Computed values

[HSE] monoclinic ZrO2, Cl–F defect pair (Cl_{O}–F_{O}), charge -1, spin 1/2, on the O site with 3 Zr at a mean 2.09 Å and the O site with 3 Zr at a mean 2.09 Å, about C1 symmetry, nucleus: Zr with 7 O at 2.06 to 2.26 Å, 3.19 Å from the atom with the most spin (remark: hardly checked against measurements for such a metal; this charge is never the stable one; much of the isotropic part may be the PAW potential's error; the isotropic part is numerically unsure by about 3 MHz; the orbital term is left out, and may be large; the isotropic part lacks core polarization): isotropic component of the ⁹¹Zr hyperfine tensor = 24.2 MHz
[PBEsol on HSE06 geometries] HfZrO4 in Pc, Al–La defect pair (Al_{Hf}–La_{Hf}), polar orthorhombic phase, Hf and Zr in alternate (001) planes, charge -1, spin 1/2, about C1 symmetry, nucleus: Zr with 7 O at 2.02 to 2.28 Å, 2.28 Å from the atom with the most spin (remark: this charge is never the stable one; the isotropic part is numerically unsure by about 3 MHz; the isotropic part lacks core polarization): isotropic component of the ⁹¹Zr hyperfine tensor = 5.08 MHz